DFT results

Crystal; Case; Functional; Remark; Average static dielectric constant; Total (electronic + ionic) out-of-plane dielectric constant; Static κ along the a axis; b-axis static dielectric constant; Static dielectric constant along c
perovskite LaAlO3; (001) film at -3% biaxial strain, space group I4/mcm, pseudocubic axes a ≤ b, single domain at 0 K and fixed strain; DFT-PBEsol; not checked against measurements; 23.7; 30.2; 20.5; 20.5; 30.2